HSE06 predicts that the H_i-Vac_B complex in c-boron nitride (charge -1, spin 1/2, about Cs symmetry, nucleus: H with 1 N at 1.04 Å, part of the defect, 2.09 Å from the atom with the most spin) has a weakest principal component of the ¹H hyperfine interaction of -4.49 MHz, a middle principal ¹H HFC value by magnitude of -5.33 MHz and a largest-magnitude eigenvalue of A(¹H) of 14.7 MHz. HSE06 predicts that Zn on Sn's site next to interstitial H in rutile SnO2 (P42/mnm) (charge 0, spin 1/2, about C1 symmetry, nucleus: H with 1 O at 0.98 Å, part of the defect, 2.97 Å from the atom with the most spin) has a weakest principal component of the ¹H hyperfine interaction of -2.39 MHz, a middle principal ¹H HFC value by magnitude of -2.72 MHz and a largest-magnitude eigenvalue of A(¹H) of 5.21 MHz.